First-principles data

| compound | symmetry | functional | result |
|---|---|---|---|
| C17H14ClNO2 | P-1 | HSE06 | theoretical least direct gap 3.57 eV; theoretical band gap with spin-orbit coupling 3.52 eV |
| AgCd2PuO6 | R3 | HSE06 | theoretical least direct gap 1.91 eV |
| Ba2MgPuO6 | Fm-3m | HSE06 | theoretical least direct gap 2.72 eV |
| Ba2MgSnSe5 | Cmc2_1 | HSE06 | theoretical least direct gap 0.74 eV; theoretical band gap with spin-orbit coupling 0.63 eV; theoretical least direct gap with spin-orbit coupling 0.63 eV |